First-principles data

non-crystalline In-Ga oxide of metal composition In:Ga = 1:5, Ga atom (bonded to 5 O; 3.82 Å from the defect) at an O vacancy holding two H (charge +2; as one H on metal and a hydroxyl; the missing O was bonded to 3 Ga; nearest metals Ga at 1.8 Å, Ga at 2.1 Å, Ga at 2.1 Å, Ga at 3.1 Å and Ga at 3.6 Å) by r2SCAN meta-GGA (remark: such values missed their lab check; a learned potential made the glass; the sign means little, as η is near 1) -> ⁷¹Ga QCC (C_Q) 12.5 MHz, quadrupole asymmetry parameter η 0.91
non-crystalline In-Ga oxide of metal composition In:Ga = 1:2, Ga atom (bonded to 5 O at 1.90 to 2.03 Å), defect-free, melt-quenched sample 5 by r2SCAN with semicore states (remark: such values missed their lab check; a learned potential made the glass; the sign means little, as η is near 1) -> ⁷¹Ga QCC (C_Q) 17.1 MHz
non-crystalline Ga-Zn oxide of metal composition Ga:Zn = 2:1, Ga atom (bonded to 4 O; 3.54 Å from the defect) at an O vacancy holding one H (charge +1; as H on metal; the missing O was bonded to 2 Ga and 2 Zn; nearest metals Ga at 2.2 Å, Zn at 2.4 Å, Ga at 2.4 Å, Zn at 2.6 Å and Ga at 3.5 Å) by r2SCAN meta-GGA (remark: such values missed their lab check; a learned potential made the glass) -> ⁷¹Ga QCC (C_Q) -14.0 MHz, quadrupole asymmetry parameter η 0.57
amorphous In-Ga-Zn oxide (In:Ga:Zn = 1:4:1), Ga atom (bonded to 4 O; 3.53 Å from the defect) at interstitial H (charge +1; as a hydroxyl; nearest metals Ga at 2.4 Å, In at 2.7 Å, Ga at 3.0 Å, Zn at 3.1 Å and Ga at 3.4 Å) by HSE06 on r2SCAN geometries (remark: such values missed their lab check; a learned potential made the glass) -> ⁷¹Ga QCC (C_Q) 32.6 MHz
non-crystalline Ga-Zn oxide of metal composition Ga:Zn = 5:1, Ga atom (bonded to 4 O at 1.82 to 1.88 Å) (the higher in coupling of 2 such), defect-free, melt-quenched sample 5 by LAK on r2SCAN geometries (remark: such values missed their lab check; a learned potential made the glass) -> ⁷¹Ga QCC (C_Q) 9.9 MHz
amorphous Ga2O3, Ga atom (bonded to 4 O; 3.55 Å from the defect) at interstitial H (charge -1; as H on metal; nearest metals Ga at 1.5 Å, Ga at 2.5 Å, Ga at 2.8 Å, Ga at 3.2 Å and Ga at 3.4 Å) by LAK on r2SCAN geometries (remark: such values missed their lab check; a learned potential made the glass; usually not the lowest form at this charge) -> ⁷¹Ga QCC (C_Q) -5.7 MHz
amorphous In-Ga-Zn oxide (In:Ga:Zn = 1:3:2), Ga atom (bonded to 4 O; 3.20 Å from the defect) (the higher in coupling of 2 such) at an O vacancy holding one H (charge +1; as H on metal; the missing O was bonded to 3 Ga; nearest metals Ga at 1.8 Å, Ga at 1.8 Å, Ga at 3.3 Å, Ga at 3.4 Å and Ga at 3.4 Å) by LAK on r2SCAN geometries (remark: such values missed their lab check; a learned potential made the glass; the sign means little, as η is near 1) -> ⁷¹Ga QCC (C_Q) -17.6 MHz